gas-phase reaction Sn(NMe2)4 → Sn(NMe2)3 + NMe2 by a collision-limit estimate on ωB97M(2)//PBE0-D3(BJ) (remark: not checked against measurements) -> log10 of an upper bound on the high-pressure rate constant in s⁻¹ (200 °C) -6.3, log10 of an upper bound on the high-pressure rate constant in s⁻¹ (300 °C) -1.6, log10 of an upper bound on the high-pressure rate constant in s⁻¹ (400 °C) 1.7
gas-phase reaction Si(nPr)4 → Si(nPr)3 + nPr by a collision-limit estimate on ωB97M(2)//PBE0-D3(BJ) (remark: not checked against measurements) -> log10 of an upper bound on the high-pressure rate constant in s⁻¹ (200 °C) -20.5, log10 of an upper bound on the high-pressure rate constant in s⁻¹ (300 °C) -13.2, log10 of an upper bound on the high-pressure rate constant in s⁻¹ (400 °C) -8.1
gas-phase reaction GeCl2(NMe3) → GeCl2 + NMe3 by a collision-limit estimate on ωB97M-V//PBE0-D3(BJ) (remark: not checked against measurements) -> log10 of an upper bound on the high-pressure rate constant in s⁻¹ (200 °C) 6.3, log10 of an upper bound on the high-pressure rate constant in s⁻¹ (300 °C) 8.4, log10 of an upper bound on the high-pressure rate constant in s⁻¹ (400 °C) 9.8
gas-phase reaction Si(OMe)3(OtBu) → Si(OMe)3 + OtBu by a collision-limit estimate on PBE0-D3(BJ) (remark: not checked against measurements) -> log10 of an upper bound on the high-pressure rate constant in s⁻¹ (200 °C) -34.6, log10 of an upper bound on the high-pressure rate constant in s⁻¹ (300 °C) -25.0, log10 of an upper bound on the high-pressure rate constant in s⁻¹ (400 °C) -18.3